low-density amorphous InGaZnO₄ (5.53 g/cm³), O atom (neighbours Ga at 1.86 Å (which has 4 O), Ga at 1.94 Å (4 O), In at 2.06 Å (5 O); 2.79 Å from the defect) at interstitial H (charge -1; as H on metal; nearest metals Ga at 1.6 Å, Zn at 1.7 Å, Ga at 3.1 Å, Ga at 3.1 Å and Ga at 3.1 Å) | r2SCAN meta-GGA (remark: not checked against measurements; a learned potential made the glass; usually not the lowest form at this charge; without the cell's charged background, about 0.2 eV higher per unit of positive charge; with the core hole its sign may differ) | initial-state chemical shift of the O 1s binding energy from its mean in the defect-free film -0.14 eV | O 1s binding energy shift without final-state effects, relative to the same atom in the absence of the defect -0.48 eV